Calculated properties

Mo atom occupying the B lattice site of a freestanding h-BN single layer
functional: r²SCAN+rVV10
remark: such values missed their lab check
transition level above valence band (+1/0): 0.40 eV
transition level relative to the vacuum level (+1/0): -5.64 eV

gaseous Pb(NH2)2
functional: PBE0-D3(BJ)
dipole moment: 0.78 D
HOMO energy: -6.38 eV
calculated HOMO-LUMO gap: 5.00 eV
zero-point energy: 126.6 kJ/mol
standard entropy at 298 K: 323 J/(mol K)
harmonic wavenumber of the strongest infrared band: 216 cm-1

3C-SiC crystal (F-43m) with 3.0×10²¹ nitrogen atoms per cubic centimeter incorporated on 6.25% of its silicon sites, periodic impurity array (q = 0), undoped r2SCAN latt. params., site sym. 3m, w/o SOC
functional: LAK on r²SCAN geometries
remark: not checked against measurements; the valence band edge is ill-defined
shift on doping of the lowest level into which the valence band edge splits (minority spin): -0.948 eV
spectral weight of the lowest level into which the valence band edge splits (minority spin): 8 %
shift on doping of the second-lowest level into which the valence band edge splits (minority spin): -0.016 eV
spectral weight of the second-lowest level into which the valence band edge splits (minority spin): 62 %
shift on doping of the third-lowest level into which the valence band edge splits (minority spin): 0.811 eV
spectral weight of the third-lowest level into which the valence band edge splits (minority spin): 22 %

hafnium dodecaboride (space group Fm-3m, No. 225), at the r2SCAN equilibrium geometry
functional: r²SCAN + Boltzmann transport with a constant mean free path
remark: this method missed its lab check
apparent carrier density from the size of the mean Hall coefficient at 295 K: 2.74 ×10²² cm⁻³
Hall mobility at 295 K per nm of mean free path: 1.75 cm²/(V s)

the reaction MoI4* + SiI3* → MoI3* + SiI4* on Si-terminated Mo3Si(110)
functional: r²SCAN+rVV10//rev-vdW-DF2
remark: this method puts whole depositions too far uphill
reaction energy (each species adsorbed separately): -0.32 eV

OsAl (space group Pm-3m, No. 221), H(i) diffusion
functional: r²SCAN+rVV10 on rescaled r²SCAN geometries
remark: not checked against measurements
migration barrier for diffusion in three dimensions (without zero-point energy): 0.24 eV
migration barrier for diffusion in three dimensions (with zero-point energy from r2SCAN): 0.19 eV

cation–anion co-doped tetragonal ZrO2 (P42/nmc) with La on 12.5% of cation sites and F on 6.25% of anion sites, fully relaxed, single Zr28La4O60F4 SQS
functional: r²SCAN+rVV10
remark: not checked against measurements; the tetragonal cell is distorted, and is tetragonal only on average
Hill bulk modulus: 187 GPa
Hill shear modulus: 65 GPa

zinc-blende SiGe (space group F-43m, No. 216), Cu on the Si site (Cu(Si)), an ordered alloy, charge -2, spin 1/2, about Cs symmetry, nucleus: Cu with 4 Ge at 2.32 to 2.36 Å, part of the defect, 2.36 Å from the atom with the most spin
functional: HSE
remark: transition-metal guests' couplings missed their lab check; the orbital term is left out, and may be large
axial ⁶³Cu hyperfine coupling b (A∥ = a + 2b): 58.3 MHz